r2SCAN meta-GGA predicts that a neutral Sn-on-Hf antisite in Hf2Fe3Sn (P63/mmc) (36-atom cell, from the pure elements) has a formation energy E_f of 1.11 eV. PET-MAD-S 1.6 (machine-learned potential) gives a neutral La vacancy in La2Cu3PtGe4 (P-4m2) (30-atom cell, from the pure elements) a formation energy E_f of 4.40 eV. r2SCAN meta-GGA predicts that a neutral In-on-Mg antisite in Mg3In (P63/mmc) (24-atom cell, In-rich) has a formation energy E_f of -0.13 eV. r2SCAN meta-GGA gives a neutral Al vacancy in FeAlF6 (P-31c) (48-atom cell, from the pure elements) (remark: doubtful) a formation energy E_f of 15.92 eV. r2SCAN meta-GGA predicts that a neutral missing P atom (5-fold site) in calcium scandium rhodium phosphide Ca2ScRh7P3 (No. 119) (pure-element reservoirs, 26-atom supercell) has a formation energy E_f of 4.20 eV. r2SCAN meta-GGA gives a neutral missing Ta atom (site 2 of 2) in Ta4WMo5 intermetallic (No. 123) (pure-element reservoirs, 40-atom supercell) a formation energy E_f of 5.10 eV. PET-MAD-S 1.6+D3(BJ) (machine-learned potential) gives a neutral missing As atom (site 1 of 2) in As2CdHg4I4 (No. 4) (pure-element reservoirs, 44-atom supercell) a formation energy E_f of 1.37 eV. r2SCAN+D3(BJ) predicts that a neutral missing Ta atom (site 1 of 2) in magnesium zirconium tantalum oxide MgZrTa2O8 (No. 3) (pure-element reservoirs, 24-atom supercell) has a formation energy E_f of 18.65 eV.